Calculated properties

Q: What does PET-MAD-S 1.6 (machine-learned potential) give for InY₂Ag in P4/mmm?
A: The elastic constant C44 is 35.40 GPa, the Poisson's ratio (Hill average) is 0.307, the longitudinal speed of sound in a polycrystal is 3.801 km/s, the transverse speed of sound in a polycrystal is 2.004 km/s and the elastic Debye temperature is 227.2 K.

Task: estimate the PET-MAD-S 1.6 (machine-learned potential) result for W₂Nb₂Si₇Ge in I4mm.
Answer: elastic constant C44 184.1 GPa, Poisson's ratio (Hill average) 0.154, longitudinal speed of sound in a polycrystal 6.916 km/s, transverse speed of sound in a polycrystal 4.423 km/s and elastic Debye temperature 599.3 K

Task: estimate the PET-MAD-S 1.6 (machine-learned potential) result for SrThI6 in R-3.
Answer: elastic constant C44 8.46 GPa, Poisson's ratio (Hill average) 0.231, longitudinal speed of sound in a polycrystal 1.941 km/s, transverse speed of sound in a polycrystal 1.147 km/s and elastic Debye temperature 104.4 K

Q: What does PET-OMAD-S (machine-learned potential) give for ZrOSe in P4/nmm?
A: The elastic constant C44 is 90.01 GPa, the Poisson's ratio (Hill average) is 0.289, the longitudinal speed of sound in a polycrystal is 6.024 km/s, the transverse speed of sound in a polycrystal is 3.283 km/s and the elastic Debye temperature is 445.9 K.

Q: What does PET-MAD-S 1.6 (machine-learned potential) give for BaAuGa₃ in I4mm?
A: The elastic constant C44 is 38.57 GPa, the Poisson's ratio (Hill average) is 0.279, the longitudinal speed of sound in a polycrystal is 3.558 km/s, the transverse speed of sound in a polycrystal is 1.969 km/s and the elastic Debye temperature is 230.8 K.

Task: estimate the SevenNet-l3i5 (machine-learned potential) result for NaGaGeO₄ in I4̄.
Answer: elastic constant C44 33.71 GPa, Poisson's ratio (Hill average) 0.293, longitudinal speed of sound in a polycrystal 4.725 km/s, transverse speed of sound in a polycrystal 2.556 km/s and elastic Debye temperature 345.1 K

Task: estimate the PET-OMat-S (machine-learned potential) result for Ti₃PdAg₂ in P4/mmm.
Answer: elastic constant C44 65.94 GPa, Poisson's ratio (Hill average) 0.342, longitudinal speed of sound in a polycrystal 4.620 km/s, transverse speed of sound in a polycrystal 2.263 km/s and elastic Debye temperature 296.1 K

Q: What does PET-MAD-S 1.6 (machine-learned potential) give for SrMgAu₅ in I4̄m2?
A: The elastic constant C44 is 20.33 GPa, the Poisson's ratio (Hill average) is 0.362, the longitudinal speed of sound in a polycrystal is 3.070 km/s, the transverse speed of sound in a polycrystal is 1.430 km/s and the elastic Debye temperature is 175.7 K.